First-principles data

compound	space group	method	remark	mixing enthalpy with respect to I4̄ SnPb₅Si₂ and I4̄ SnPb₅C₂ [meV per atom]
SnPb₅SiC	I4̄, #82	AM05	doubtful: it includes the strain energy of another functional's geometry	9.117